* Ga4TeSe2S [P3m1], neutral S vacancy (site 1 of 2), 48-atom cell, from the pure elements: PET-OMAD-S+D3(BJ) (machine-learned potential) formation energy 3.50 eV
* MgZn2O3 [P63mc, No. 186], neutral vacancy on the Zn sublattice (V_Zn) (site 1 of 2), 48-atom cell, from the pure elements: BLYP (remark: doubtful: it includes the strain energy of another functional's geometry) formation energy 5.81 eV
* ordered W0.5Mo0.5Se2 [P-6m2, No. 187], neutral vacancy on the Se sublattice (V_Se) (next to 3 W), 24-atom cell, from the pure elements: SevenNet-0+D3(BJ) (machine-learned potential) formation energy 3.14 eV
* cadmium gallate spinel, neutral Ga-on-Cd antisite (Ga_Cd), 28-atom cell, from the pure elements: DFT (PBEsol) formation energy -0.63 eV
* Mo2VReS8 [Pmm2, No. 25], neutral vacancy on the Mo sublattice (v_Mo) (site 2 of 2), 24-atom cell, from the pure elements: optB88-vdW formation energy 5.27 eV
* ordered Hg0.6Zn0.4Se0.2Te0.8 [Cm, No. 8], neutral interstitial Cu atom (Cu_i), 30-atom cell, from the pure elements: PW91 (remark: doubtful: it includes the strain energy of another functional's geometry) formation energy 1.82 eV
* In5GaN6 [P3m1], neutral In vacancy (site 2 of 5), 36-atom cell, from the pure elements: PET-OMat-S (machine-learned potential) formation energy 5.91 eV
* Zr3GeO8 [Cmmm, No. 65], neutral vacancy on the Zr sublattice (V_Zr) (site 1 of 2), 24-atom cell, from the pure elements: MACE-MPA-0+D3(BJ) (machine-learned potential) formation energy 15.31 eV
* ordered Si3Sn1.5Ge0.5C [P3, No. 143], neutral Si-on-C antisite (Si_C) (site 1 of 2), 36-atom cell, from the pure elements: PET-MAD-S 1.6 (machine-learned potential) formation energy 0.16 eV
* pyrite-type palladium diselenide, neutral vacancy on the Pd sublattice (V_Pd), 24-atom cell, Pd-rich: DFT (PBEsol) formation energy 0.87 eV
* Mn3SeTe2 [P-3m1, No. 164], neutral Te-on-Mn antisite (Te_Mn) (next to 6 Te), 24-atom cell, from the pure elements: PET-OMat-S (machine-learned potential) formation energy 1.03 eV
* Mg2ZnO3 [P-3m1, No. 164], neutral vacancy on the O sublattice (V_O) (next to 3 Mg and 3 Zn), 24-atom cell, from the pure elements: MACE-MPA-0 (machine-learned potential) formation energy 5.66 eV
* β-NaS [P63/mmc], neutral S vacancy, 32-atom cell, S-rich: revPBE (remark: doubtful: it includes the strain energy of another functional's geometry) formation energy 0.47 eV
* ordered Sc0.5Al0.5N [R-3m, No. 166], neutral interstitial H atom (H_i), 28-atom cell, from the pure elements: DFT (PBE) (remark: doubtful: it includes the strain energy of another functional's geometry) formation energy 2.13 eV
* 1T-SnSSe, neutral Sn-on-Se antisite (Sn_Se), 27-atom cell, from the pure elements: PBE+D3(BJ) formation energy 1.51 eV
* Ga5AlAs6 [P1], neutral As-on-Ga antisite (site 3 of 5), 24-atom cell, from the pure elements: PET-MAD-S 1.6 (machine-learned potential) formation energy 2.17 eV
* ordered AlAs0.5P0.5 [P-4m2, No. 115], neutral interstitial O atom (O_i), 32-atom cell, from the pure elements: DFT (PBEsol) formation energy -2.02 eV
* aluminum antimonide [P3m1, No. 156], neutral vacancy on the Sb sublattice (V_Sb), under -0.75% of biaxial strain in the (0001) plane, 36-atom cell, Al-rich: r2SCAN meta-GGA (remark: doubtful: it includes the strain energy of another functional's geometry) formation energy 3.40 eV
* NbSiC2 [P3m1, No. 156], neutral vacancy on the Nb sublattice (V_Nb) (site 1 of 3), 48-atom cell, from the pure elements: DFT (PBE) (remark: doubtful: it includes the strain energy of another functional's geometry) formation energy 3.93 eV
* ordered Hf0.6Zr0.4N [R-3m, No. 166], neutral vacancy on the N sublattice (V_N) (site 1 of 3), 30-atom cell, from the pure elements: PET-OMat-S (machine-learned potential) formation energy 3.39 eV
* BiSbTe3, neutral Sb-on-Te antisite (next to 4 Bi and 2 Sb) in a sheet, 20-atom cell, from the pure elements: PET-OMat-S+D3(BJ) (machine-learned potential) formation energy 1.06 eV
* Ga6P3Sb2As [P1, No. 1], neutral P-on-Ga antisite (P_Ga) (site 2 of 3), 48-atom cell, from the pure elements: PBE+D3(BJ) (remark: doubtful: it includes the strain energy of another functional's geometry) formation energy 1.94 eV
* In5As3Sb2 [Cm], neutral As-on-Sb antisite (site 1 of 2), 30-atom cell, from the pure elements: DFT (PBEsol) formation energy -0.32 eV
* ordered TiGe0.5Si1.5 [C222, No. 21], neutral Ge-on-Si antisite (Ge_Si) (next to 3 Ge, 6 Si and 5 Ti), 24-atom cell, from the pure elements: DFT (PBEsol) formation energy 0.26 eV
* mixed-valence perovskite CsAuCl3, neutral interstitial O atom (O_i), 30-atom cell, from the pure elements: SevenNet-0 (machine-learned potential) formation energy 1.08 eV
* MoReS2Te2 [Imm2, No. 44], neutral S-on-Mo antisite (S_Mo), 24-atom cell, from the pure elements: DFT (PBE) (remark: doubtful: it includes the strain energy of another functional's geometry) formation energy 3.28 eV
* Cd2SiMoO7 [Cm], neutral O vacancy (site 5 of 5), 33-atom cell, from the pure elements: DFT (PBEsol) formation energy 4.18 eV
* ordered Zn2Sn0.5Si0.5O4 [I-4, No. 82], neutral vacancy on the O sublattice (V_O) (next to 1 Si), 28-atom cell, from the pure elements: PBEsol+D3(BJ) (remark: doubtful: it includes the strain energy of another functional's geometry) formation energy 5.20 eV
* tungsten sulfoselenide [C2/m, No. 12], neutral vacancy on the W sublattice (V_W) (site 1 of 2), 24-atom cell, from the pure elements: PBE+D3(BJ) formation energy 5.19 eV
* ordered Si0.5Ge0.25Sn0.25 [Pmm2, No. 25], neutral vacancy on the Sn sublattice (V_Sn), under +2% of biaxial strain in the (001) plane ({001} on the underlying tetragonal axes), 32-atom cell, from the pure elements: DFT-LDA formation energy 2.86 eV
* Si5C3Ge2 [Cm, No. 8], neutral Ge-on-Si antisite (Ge_Si) (site 3 of 3), 30-atom cell, from the pure elements: DFT (PBEsol) formation energy 0.69 eV
* inverse perovskite strontium lithium hydride, neutral vacancy on the H sublattice (V_H), 40-atom cell, from the pure elements: PET-OMat-S (machine-learned potential) formation energy 1.18 eV